First-principles data

monoclinic Mo5 S7 Se1 Te2 [Cm, no. 8] by SevenNet-l3i5+D3(BJ) (machine-learned potential) -> bulk modulus 63 GPa
cubic As3 Sc4 Se1 [Pm-3m, no. 221] by PBEsol -> bulk modulus 94 GPa